bare W(110) slab, MoO2Br2 adsorbed on a full inhibitor layer of butanethiol (bound by BuSH → C4H9S* + ½ H2; 6.1 per nm²), 1.48 nm² cell, gas at 10 Pa by transition-state theory on rev-vdW-DF2//r2SCAN+rVV10 (remark: not checked against measurements; the adsorbed precursor is ionized, so this holds only at about one per cell; with estimated vibrations) → common logarithm of the fraction of sites occupied by the intact molecule at equilibrium at 400 °C, disregarding reactions -8.9
a-HfO2 with an OH site density of 6.7 sites/nm², tetrakis(dimethylamido)hafnium adsorbed on a full inhibitor layer of butyltrihydroxysilane (bound by Si(nBu)(OH)3 + OH* → SiC4H11O3* + H2O; 4.2 per nm²), less one molecule per cell,, 1.19 nm² cell, gas at 10 Pa by transition-state theory on HSE06-D3(BJ)//r2SCAN+rVV10 (remark: not checked against measurements; one patch of a glass that a learned potential made; the reference layer relaxed to a lower form; with estimated vibrations) → common logarithm of the fraction of sites occupied by the intact molecule at equilibrium at 250 °C, disregarding reactions -6.7
a-SiO2 with an OH site density of 4.1 sites/nm², (ethylcyclopentadienyl)(pyrrolyl)ruthenium adsorbed on a full inhibitor layer of (dimethylamino)trimethylsilane (bound by SiMe3(NMe2) + H* → SiC3H9* + C2H7N; 2.8 per nm²), less one molecule per cell,, 1.45 nm² cell, gas at 10 Pa by transition-state theory on ωB97M-V//r2SCAN+rVV10 (remark: not checked against measurements; one patch of a glass that a learned potential made; the slab has a lower form; with estimated vibrations) → common logarithm of the fraction of sites occupied by the intact molecule at equilibrium at 250 °C, disregarding reactions -6.8
bare TiN(100), H2 adsorbed on a full inhibitor layer of octylphosphonic acid (bound by OctPO3H2 → PC8H18O3* + ½ H2; 5.0 per nm²), 1.78 nm² cell, gas at 10 Pa by transition-state theory on r2SCAN+rVV10 (remark: this method missed its lab check on layers' densities and losses) → common logarithm of the fraction of sites occupied by the intact molecule at equilibrium at 250 °C, disregarding reactions -8.4